DFT results

At the r2SCAN+rVV10 level, Fd-3m TiW(100) [bcc (100)] on I4/mmm MoSi2(001) shows a work of separation of 5.17 J/m², a shortest distance across of 2.64 Å and a contact potential of -0.82 eV.
At the r2SCAN+rVV10 level, orthorhombic BaSiO3 (001)/tetragonal CuGaTe2 (110) shows a work of separation of 0.38 J/m², a shortest distance across of 1.92 Å and an interface dipole of -1.61 eV.
At the r2SCAN+rVV10 level, orthorhombic TiSi (001)/pyrochlore Bi2Ru2O7 (111) shows a work of separation of 3.04 J/m² and a shortest distance across of 1.69 Å.
At the r2SCAN+rVV10 level, P61 In2Se3(10-10) on Fm-3m AgBr(110) shows a work of separation of 0.58 J/m², a shortest distance across of 2.52 Å and an interface dipole of -0.14 eV.
According to r2SCAN+rVV10, Re (0001) in contact with MoO2 (010) (tugarinovite type) has a work of separation of 2.37 J/m², a work of adhesion (at most twice the metal's surface energy) of 2.37 J/m², a contact angle of 105 degrees and a spacing of 1.41 Å.
According to r2SCAN+rVV10, tetragonal Nb4O5 (100)/tetragonal AgAlS2 (110) (remark: this method failed a lab check: work of separation) has a work of separation of 1.83 J/m².
According to r2SCAN+rVV10, W(110) on Re-ended ReB2(0001) (rhenium diboride structure) (remark: this method failed its lab check) has a work of separation of 6.73 J/m², a work of adhesion (at most twice the metal's surface energy) of 6.73 J/m² and a contact angle of 44 degrees.
At the r2SCAN+rVV10 level, Cu (111) in contact with YVO4 (110) (zircon type) (remark: this method failed a lab check: a work of adhesion's change between two substrates) shows a work of separation of 0.68 J/m², a work of adhesion (at most twice the metal's surface energy) of 0.68 J/m² and a contact angle of 129 degrees.
According to r2SCAN+rVV10, monoclinic As2Te3 (001)/hexagonal LaSeF (0001) has a work of separation of 0.37 J/m², a shortest distance across of 2.89 Å and an interface dipole of 0.41 eV.
At the r2SCAN+rVV10 level, tetragonal SrMoO4 (101)/rhombohedral MoS2 (0001) shows a work of separation of 0.32 J/m², a shortest distance across of 2.81 Å and an interface dipole of -0.31 eV.
At the r2SCAN+rVV10 level, I4/mcm V5Si3(101) on P6322 BaAl2O4(0001) (remark: this method failed a lab check: work of separation) shows a work of separation of 2.07 J/m².
According to r2SCAN+rVV10, tetragonal BaSrTi2O6 (100) [perovskite (110)]/cubic MgAl2O4 (110) has a work of separation of 2.75 J/m² and a shortest distance across of 1.82 Å.
According to r2SCAN+rVV10, Al (111) in contact with NaF (110) (rock salt type) (remark: this method failed a lab check: a work of adhesion's change between two substrates) has a work of separation of 0.63 J/m², a work of adhesion (at most twice the metal's surface energy) of 0.63 J/m² and a contact angle of 113 degrees.
According to r2SCAN+rVV10, Pnma NiGe(011) on Fm-3m ScSb(100) has a work of separation of 1.17 J/m², a shortest distance across of 2.59 Å and a contact potential of 0.51 eV.
At the r2SCAN+rVV10 level, bcc Cr (110)/cubic V3Sn (110) shows a work of separation of 5.37 J/m², a shortest distance across of 2.30 Å and a contact potential of 1.24 eV.
According to r2SCAN+rVV10, tetragonal AlInP2 (112) [zincblende (110)]/cubic ZnGa2O4 (110) has a work of separation of 1.53 J/m², a shortest distance across of 1.81 Å and an interface dipole of 0.01 eV.